Computed values

crystal	method	remark	result
H-transfer step from adsorbed CH2C(C)OH to the Rh(211) surface, CH2C(C)OH* → CHC(C)OH* + H*	rev-vdW-DF2	this method missed its lab check	forward activation barrier from the adsorbed reactant 0.27 eV
H-transfer step from adsorbed CH2CHC(O)CHCCHC to the Ru(0001) surface, CH2CHC(O)CHCCHC* → CHCHC(O)CHCCHC* + H*	optB88-vdW//rev-vdW-DF2	the same calculation in rev-vdW-DF2 missed its lab check	forward activation barrier from the adsorbed reactant 0.45 eV
elementary step Mo(cyclo[CCHCHCHCH])(CH2CHCH2)(CO)2(ads) → Mo(CH2CHCH2)(CO)2(ads) + cyclo[CCHCHCHCH](ads) on the Mo(321) surface	rev-vdW-DF2	this method missed its lab check; the saddle has no imaginary mode on a rigid slab	forward activation barrier from the adsorbed reactant 0.64 eV
Cl transfer from adsorbed cyclo[CH(SiCl3)CHCHCHCH] to the Si-terminated PtSi(011) surface (indexed with b < a < c) to form adsorbed cyclo[CH(SiCl2)CHCHCHCH]	rev-vdW-DF2	this method missed its lab check	forward activation barrier from the adsorbed reactant 1.09 eV; transition-state energy relative to the gas-phase reactant -1.06 eV